{"formula": "amorphous Al2O3 with 7.2 OH per nm²", "case": "reaction ethanedithiol → C2H5S2* + H* (by S-H scission; ethanedithiol = 1,2-ethanedithiol), 1.11 nm² cell, gas at 10 Pa", "xc": "transition-state theory on ωB97M-V//r2SCAN+rVV10", "remark": "r2SCAN+rVV10 missed its lab check on sticking probabilities; one patch of a glass that a learned potential made; the slab has a lower form; with estimated vibrations", "base-10 logarithm of the unimolecular rate constant from the adsorbed state in s⁻¹ at 250 °C": 4.1}
{"formula": "amorphous HfO2 with 6.7 OH per nm²", "case": "reaction AlMe2(OiPr) → AlMe(OiPr)* + Me* (AlMe2(OiPr) = isopropoxodimethylaluminium), 1.19 nm² cell, gas at 10 Pa", "xc": "transition-state theory on rev-vdW-DF2//r2SCAN+rVV10", "remark": "this method missed its lab check on sticking probabilities; includes a rearrangement of the surface; one patch of a glass that a learned potential made; with estimated vibrations", "base-10 logarithm of the unimolecular rate constant from the adsorbed state in s⁻¹ at 250 °C": 5.2}
{"formula": "a-Si3N4 slab terminated by NH2 (4.3 nm⁻²) and NH (4.3 nm⁻²)", "case": "reaction [C5H7O2]* + WF6 → F* + [C5H7O2]WF5 at a full inhibitor layer of acetylacetone (enol) (bound by Hacac + NH2* → C5H7O2* + NH3; 3.4 per nm²), 1.16 nm² cell, gas at 10 Pa", "xc": "transition-state theory on optB88-vdW//r2SCAN+rVV10", "remark": "not checked against measurements; a higher saddle may lie on the way; an unconfirmed saddle; its edge-sharing tetrahedra may be unusually reactive; one patch of a glass that a learned potential made; the slab has a lower form; with estimated vibrations", "base-10 logarithm of the unimolecular rate constant from the adsorbed state in s⁻¹ at 400 °C": -10.1}
{"formula": "a-SiO2 (4.1 OH/nm²)", "case": "reaction O-H* + SiH3(NiPr2) → O-SiH2(NiPr2)* + H2 (SiH3(NiPr2) = (diisopropylamino)silane), 1.45 nm² cell, gas at 10 Pa", "xc": "transition-state theory on optB88-vdW//r2SCAN+rVV10", "remark": "r2SCAN+rVV10 missed its lab check on sticking probabilities; one patch of a glass that a learned potential made; the adsorbed and transition states count from slightly different forms of the surface; the slab has a lower form; with estimated vibrations", "base-10 logarithm of the unimolecular rate constant from the adsorbed state in s⁻¹ at 250 °C": -3.1}
{"formula": "bare tungsten(110)", "case": "reaction Ru(chd)(CO)3 → C9H7O3Ru* + H* (by C-H scission; Ru(chd)(CO)3 = tricarbonyl(1,3-cyclohexadiene)ruthenium), 1.13 nm² cell, gas at 10 Pa", "xc": "transition-state theory on rev-vdW-DF2//r2SCAN+rVV10", "remark": "this method missed its lab check on sticking probabilities; with estimated vibrations", "base-10 logarithm of the unimolecular rate constant from the adsorbed state in s⁻¹ at 250 °C": -2.1}
{"formula": "amorphous MoO3 with 4.1 OH per nm² (a model of molybdenum's native oxide), carrying the product of O-H* + MoO2Cl2 → O-MoO2Cl* + HCl", "case": "reaction MoO2Cl* + H2 → (MoO2Cl·H2)* (with its H-H bond parted), 1.46 nm² cell, gas at 10 Pa", "xc": "transition-state theory on HSE06-D3(BJ)//r2SCAN+rVV10", "remark": "not checked against measurements; a structure isn't fully relaxed; one patch of a glass that a learned potential made; the path was followed in a higher electronic state; the precursor's own reaction is doubtful; with estimated vibrations", "base-10 logarithm of the unimolecular rate constant from the adsorbed state in s⁻¹ at 250 °C": -7.1}
{"formula": "bare ruthenium(0001)", "case": "reaction [C5H6O2]H* + RuCp2 → [C5H6O2]Ru(C5H5)* + CpH (RuCp2 = bis(cyclopentadienyl)ruthenium) at a full inhibitor layer of acetylacetone (enol) (bound by Hacac → C5H7O2* + ½ H2; 2.5 per nm²), less one molecule per cell,, 1.57 nm² cell, gas at 10 Pa", "xc": "transition-state theory on rev-vdW-DF2//r2SCAN+rVV10", "remark": "not checked against measurements; from a constrained structure, not a true saddle; with estimated vibrations", "base-10 logarithm of the unimolecular rate constant from the adsorbed state in s⁻¹ at 250 °C": 4.5}
{"formula": "clean TiN(100) surface", "case": "reaction APTES → C9H22NO3Si* + H* (by C-H scission, with the H going to the surface's N; APTES = (3-aminopropyl)triethoxysilane), 1.16 nm² cell, gas at 10 Pa", "xc": "transition-state theory on rev-vdW-DF2//r2SCAN+rVV10", "remark": "this method missed its lab check on sticking probabilities; crowded by its periodic images; with estimated vibrations", "base-10 logarithm of the unimolecular rate constant from the adsorbed state in s⁻¹ at 250 °C": 2.7}